DFT results

In the lab, Ga2Se3 (β, Cc) shows a band gap of 2.04 eV (77 K, indirect, electroabsorption). With GGA-PBEsol, we obtain for gallium(III) selenide in P6122 a calculated band gap of 1.09 eV.